C32H30Si2 in P-1, no. 2 by r2SCAN+rVV10 shifted to the HSE06 gap -> direct absorption onset at α = 10 μm⁻¹ 1.66 eV
Rb2AuCl in Cmcm by r2SCAN+rVV10 shifted to the HSE06 gap -> direct absorption onset at α = 10 μm⁻¹ 1.97 eV
Cs4S4V in P42/nmc, no. 137 by r2SCAN+rVV10 shifted to the HSE06 gap -> direct absorption onset at α = 10 μm⁻¹ 3.61 eV
CsNbS3 in P21/m by r2SCAN+rVV10 shifted to the HSE06 gap -> direct absorption onset at α = 10 μm⁻¹ 2.09 eV, absorption coefficient at 589 nm from direct transitions 11 per μm
BrFHg3 in Imm2, no. 44 by r2SCAN+rVV10 shifted to the HSE06 gap -> direct absorption onset at α = 10 μm⁻¹ 2.75 eV, absorption coefficient at 589 nm from direct transitions 8.0 per μm
C11H11N3O4 in P-1, no. 2 by r2SCAN+rVV10 shifted to the HSE06 gap -> direct absorption onset at α = 10 μm⁻¹ 3.40 eV
C3N6Sc2 in C2/m, no. 12 by r2SCAN shifted to the HSE06 gap -> direct absorption onset at α = 10 μm⁻¹ 4.34 eV
FeFr3H6 in Fm-3m, no. 225 by r2SCAN shifted to the HSE06 gap -> direct absorption onset at α = 10 μm⁻¹ 5.88 eV, absorption coefficient at 589 nm from direct transitions 0.00 per μm, limiting efficiency of a 0.5-micrometre-thick solar cell based on the direct absorption spectrum 1.5 %